Calculated properties

LaNiSnGe (Cmcm)
functional: PET-OMat-S (machine-learned potential)
ω_max(Γ) of the simulation cell: 232.3 cm⁻¹

RbHTe (P2₁/m)
functional: SevenNet-0 (machine-learned potential)
ω_max(Γ) of the simulation cell: 1772 cm⁻¹

BaPbZn2Sb2F2 (P4mm), 1 + 1 superlattice
functional: PET-MAD-S 1.6 (machine-learned potential)
ω_max(Γ) of the simulation cell: 268.3 cm⁻¹

K₂InGaS₄ (C2), superlattice with 1/1 periodicity
functional: PET-OMat-S (machine-learned potential)
ω_max(Γ) of the simulation cell: 355.4 cm⁻¹

Rb₂Zn₂AsP (P6̄m2), superlattice with 1/1 periodicity
functional: LDA
ω_max(Γ) of the simulation cell: 300.8 cm⁻¹

PbSiGe₆C₂ (Imm2), superlattice with 1/1 periodicity
functional: SevenNet-l3i5 (machine-learned potential)
ω_max(Γ) of the simulation cell: 561.4 cm⁻¹

GaVO4 (P2/c)
functional: PET-MAD-S 1.6 (machine-learned potential)
ω_max(Γ) of the simulation cell: 821.2 cm⁻¹

LiCu₂Pd₂In (Imm2), superlattice with 1/1 periodicity
functional: PET-MAD-S 1.6 (machine-learned potential)
ω_max(Γ) of the simulation cell: 323.1 cm⁻¹

Cs₂CAs₂ (C2/m)
functional: PBEsol
ω_max(Γ) of the simulation cell: 1107 cm⁻¹

LaAg₂In₂ (I4/mmm)
functional: PET-OMat-S (machine-learned potential)
ω_max(Γ) of the simulation cell: 171.2 cm⁻¹

AgCuZrS3 (Cmcm)
functional: PET-OMAD-S (machine-learned potential)
ω_max(Γ) of the simulation cell: 320.1 cm⁻¹

BiSbNb₂O₈ (Cm), superlattice with 1/1 periodicity
functional: SevenNet-l3i5 (machine-learned potential)
ω_max(Γ) of the simulation cell: 871.8 cm⁻¹

Ba₂H₂O₂BrCl (P3m1), superlattice with 1/1 periodicity
functional: optPBE-vdW
ω_max(Γ) of the simulation cell: 3639 cm⁻¹

Cs₃Rb₃TeSe₅ (P31m), superlattice with 1/1 periodicity
functional: PBEsol
ω_max(Γ) of the simulation cell: 240.0 cm⁻¹
median photon energy of the optical transitions: 5.248 eV

W₄Ir₂PtAg (Pmm2)
functional: SevenNet-0 (machine-learned potential)
ω_max(Γ) of the simulation cell: 196.2 cm⁻¹

SbTeSe (C2/m)
functional: PET-MAD-S 1.6 (machine-learned potential)
ω_max(Γ) of the simulation cell: 218.5 cm⁻¹

AgPO₂ (Pm)
functional: MACE-MPA-0+D3(BJ) (machine-learned potential)
remark: doubtful: it relaxed to a cell whose proportions differ from the given one's by over 8%
ω_max(Γ) of the simulation cell: 1003 cm⁻¹

CsRb₃Pt₂Bi₂Sb₂ (Amm2), superlattice with 1/1 periodicity
functional: PET-OMat-S (machine-learned potential)
ω_max(Γ) of the simulation cell: 205.2 cm⁻¹

Au₂Ga (Pnma)
functional: PET-OMat-S (machine-learned potential)
ω_max(Γ) of the simulation cell: 178.5 cm⁻¹

KRbInCuCl6 (F-43m), 1 + 1 superlattice
functional: MACE-MPA-0 (machine-learned potential)
ω_max(Γ) of the simulation cell: 259.0 cm⁻¹

NbPd (P4/nmm)
functional: PBEsol
ω_max(Γ) of the simulation cell: 233.8 cm⁻¹

Be₄IrAl (F4̄3m)
functional: PBEsol
ω_max(Γ) of the simulation cell: 804.7 cm⁻¹
median photon energy of the optical transitions: 3.674 eV
isotropic Poisson ratio (VRH): 0.147
polycrystalline longitudinal sound velocity: 7.504 km s⁻¹
transverse sound velocity v_t of the polycrystalline aggregate: 4.825 km s⁻¹
Debye temperature Θ_D from the average sound velocity: 748.2 K

La2Ir3NiAs4 (P-4m2)
functional: MACE-MPA-0 (machine-learned potential)
ω_max(Γ) of the simulation cell: 196.1 cm⁻¹

RbZnAs (P6₃/mmc)
functional: optB88-vdW
ω_max(Γ) of the simulation cell: 232.7 cm⁻¹